Calculated properties

Compound	Symmetry	Case	Theory	Remark	Result
α-alumina	-	Se_O defect, charge +1, spin 1/2, about C2 symmetry, nucleus: O with 4 Al at 1.87 to 2.01 Å, 2.68 Å from the atom with the most spin, mean of 2 alike	DD-PBE0 on HSE06 geometries	this charge is never the stable one	a_iso(¹⁷O) -12.1 MHz; anisotropic part b of the ¹⁷O hyperfine interaction (A∥ = a_iso + 2b) -7.07 MHz; e²qQ/h for ¹⁷O 2.86 MHz; spin density integrated over the atom's Voronoi cell 0.041 electrons
monoclinic ZrO2	P21/c	Ge on Zr's site next to Nb on Zr's site, charge 0, spin 1/2, about C1 symmetry, nucleus: O with 1 Ge at 1.84 Å and 2 Zr at 2.07 to 2.17 Å, 1.84 Å from the atom with the most spin	HSE	this charge is never the stable one	a_iso(¹⁷O) -52.2 MHz; anisotropic part b of the ¹⁷O hyperfine interaction (A∥ = a_iso + 2b) -13.7 MHz; e²qQ/h for ¹⁷O -3.94 MHz; asymmetry parameter η 0.36; spin density integrated over the atom's Voronoi cell 0.080 electrons; s-projected spin magnetization within the atom's PAW sphere 0.006 electrons
ferroelectric orthorhombic hafnium oxide	-	Si_Hf-V_O pair, charge -1, spin 1/2, on the O site with 3 Hf at a mean 2.10 Å, about C1 symmetry, nucleus: O with 3 Hf at 2.05 to 2.11 Å, 3.01 Å from the atom with the most spin	DD-PBE0 on HSE06 geometries	the electron may be partly the host's own	a_iso(¹⁷O) -10.6 MHz; anisotropic part b of the ¹⁷O hyperfine interaction (A∥ = a_iso + 2b) -1.49 MHz; e²qQ/h for ¹⁷O 1.66 MHz; spin density integrated over the atom's Voronoi cell 0.022 electrons
HZO	Pc, #7	N_O-Sc_Hf pair, polar orthorhombic phase, Hf and Zr in alternate (001) planes, charge +3, spin 1/2, on the O site with 2 Hf and 1 Zr at a mean 2.11 Å, about C1 symmetry, nucleus: O with 1 N at 1.34 Å, 1 Sc at 2.14 Å, 1 Zr at 2.37 Å and 1 Hf at 2.85 Å, 1.34 Å from the atom with the most spin	HSE	-	a_iso(¹⁷O) -20.1 MHz; anisotropic part b of the ¹⁷O hyperfine interaction (A∥ = a_iso + 2b) -35.6 MHz; e²qQ/h for ¹⁷O -12.2 MHz; asymmetry parameter η 0.42; spin density integrated over the atom's Voronoi cell 0.192 electrons; s-projected spin magnetization within the atom's PAW sphere 0.003 electrons